Simulation summary

The point defect Y_Ge in rutile GeO₂ in P4₂/mnm (charge +1, spin 1, about C2v symmetry, nucleus: Ge with 6 O at 1.83 to 1.98 Å, 1.98 Å from the atom with the most spin, mean of 2 alike) was studied in PBEsol on HSE06 geometries (remark: not a gapped ground state in this method), where its e²qQ/h of ⁷³Ge equals 14.6 MHz and its local spin population from Voronoi analysis equals -0.006 electrons.